Computed values

With SevenNet-0 (machine-learned potential), we obtain for orthorhombic CuAg7Ge (space group Imm2) a transverse speed of sound in a polycrystal of 1.199 km/s and an elastic Debye temperature of 156.7 K.
Calculations on triclinic Te5Se (space group P1) with PET-OMAD-S (machine-learned potential) yield a transverse speed of sound in a polycrystal of 1.354 km/s and an elastic Debye temperature of 144.7 K.
Calculations on Rb2AcYSe4 (space group P2/m) with PBEsol yield a transverse speed of sound in a polycrystal of 2.006 km/s and an elastic Debye temperature of 207.9 K.
With PET-OMAD-S+D3(BJ) (machine-learned potential), we obtain for orthorhombic Cs4BaSr3As2Sb2 (space group Fmm2) a transverse speed of sound in a polycrystal of 1.250 km/s and an elastic Debye temperature of 120.9 K.
Calculations on rhombohedral MnCo4Ga3 (space group R-3m) with PBEsol yield a transverse speed of sound in a polycrystal of 2.940 km/s and an elastic Debye temperature of 436.5 K.
With PBEsol, we obtain for tetragonal Pt4Pd6LiNi (space group I4/mmm) a transverse speed of sound in a polycrystal of 2.154 km/s and an elastic Debye temperature of 299.0 K.
With PBEsol, we obtain for trigonal SrGdZn2Ga2 (space group P-3m1) a transverse speed of sound in a polycrystal of 2.474 km/s and an elastic Debye temperature of 291.1 K.
Calculations on Ag3InGa2O6 (space group C2/m) with r²SCAN yield a transverse speed of sound in a polycrystal of 2.443 km/s and an elastic Debye temperature of 349.6 K.
With HSE06, we obtain for SrPb4S5 (space group Immm) a transverse speed of sound in a polycrystal of 2.161 km/s and an elastic Debye temperature of 239.1 K.
Calculations on orthorhombic Ta3Cd (space group Cmmm) with PBEsol yield a transverse speed of sound in a polycrystal of 1.899 km/s and an elastic Debye temperature of 242.2 K.
With SevenNet-0 (machine-learned potential), we obtain for V3Pd6ZnCd2 (space group Cmmm) (remark: doubtful: it relaxed to a cell whose proportions differ from the given one's by over 8%) a transverse speed of sound in a polycrystal of 2.182 km/s and an elastic Debye temperature of 293.7 K.
Calculations on monoclinic MgCd2HgSeTe3 (space group Cm) with MACE-MPA-0+D3(BJ) (machine-learned potential) yield a transverse speed of sound in a polycrystal of 1.432 km/s and an elastic Debye temperature of 149.6 K.
Calculations on trigonal Ta2VPd9 (space group P-3m1) with SevenNet-0 (machine-learned potential) yield a transverse speed of sound in a polycrystal of 1.990 km/s and an elastic Debye temperature of 268.7 K.
Calculations on Ca2CoPt3 (space group C2/m) with PBEsol yield a transverse speed of sound in a polycrystal of 2.392 km/s and an elastic Debye temperature of 306.9 K.
With PBEsol, we obtain for tetragonal GaAl2PAs2 (space group I-4m2) a transverse speed of sound in a polycrystal of 3.342 km/s and an elastic Debye temperature of 395.0 K.
With PBEsol, we obtain for orthorhombic ordered Sc0.8In0.2N (space group Immm) a transverse speed of sound in a polycrystal of 5.183 km/s and an elastic Debye temperature of 757.7 K.
Calculations on monoclinic BaSrCdB2O6 (space group Cm) with SevenNet-0 (machine-learned potential) yield a transverse speed of sound in a polycrystal of 2.509 km/s and an elastic Debye temperature of 350.1 K.
With MACE-MPA-0 (machine-learned potential), we obtain for monoclinic KRbLi2Cd2O4 (space group Cm) a transverse speed of sound in a polycrystal of 2.385 km/s and an elastic Debye temperature of 315.6 K.
Calculations on triclinic RbAlBr5Cl (space group P1) with PBEsol yield a transverse speed of sound in a polycrystal of 0.912 km/s and an elastic Debye temperature of 90.78 K.
With PBEsol, we obtain for trigonal Ta4TiC2N3 (space group P3m1) a transverse speed of sound in a polycrystal of 3.770 km/s and an elastic Debye temperature of 565.7 K.
With PBEsol, we obtain for triclinic Zr8TaW (space group P-1) a transverse speed of sound in a polycrystal of 1.973 km/s and an elastic Debye temperature of 239.8 K.
With PBEsol, we obtain for monoclinic Mg3BiClI2 (space group Pm) a transverse speed of sound in a polycrystal of 1.194 km/s and an elastic Debye temperature of 120.5 K.
With HISS, we obtain for tetragonal CrCoPd2 (space group P4/mmm) (remark: doubtful: it relaxed to a cell whose proportions differ from the given one's by over 8%) a transverse speed of sound in a polycrystal of 1.891 km/s and an elastic Debye temperature of 258.5 K.
With PBEsol, we obtain for monoclinic In3Al3P5Bi (space group Cm) a transverse speed of sound in a polycrystal of 2.695 km/s and an elastic Debye temperature of 308.4 K.
Calculations on trigonal Al3P2As (space group P3m1) with LDA yield a transverse speed of sound in a polycrystal of 3.950 km/s and an elastic Debye temperature of 476.0 K.
With PBEsol, we obtain for monoclinic Cu2CrScO4 (space group C2/m) a transverse speed of sound in a polycrystal of 3.122 km/s and an elastic Debye temperature of 462.0 K.
Calculations on CdZn2SeTeS (space group Cm) with PBEsol yield a transverse speed of sound in a polycrystal of 2.037 km/s and an elastic Debye temperature of 233.1 K.
Calculations on cubic Rb4H3I (space group Pm-3m) with PBEsol yield a transverse speed of sound in a polycrystal of 1.601 km/s and an elastic Debye temperature of 159.3 K.
Calculations on monoclinic Sc2CuAgSn2S6 (space group Cm) with PBEsol yield a transverse speed of sound in a polycrystal of 2.157 km/s and an elastic Debye temperature of 261.9 K.
With PET-OMAD-S (machine-learned potential), we obtain for TaNbPt2 (space group C2/m) a transverse speed of sound in a polycrystal of 2.449 km/s and an elastic Debye temperature of 324.1 K.
Calculations on monoclinic Sc2InAlGa2N6 (space group Pm) with PBEsol yield a transverse speed of sound in a polycrystal of 4.471 km/s and an elastic Debye temperature of 678.8 K.
With PBEsol, we obtain for rhombohedral YMn2Zn (space group R3m) a transverse speed of sound in a polycrystal of 2.711 km/s and an elastic Debye temperature of 351.8 K.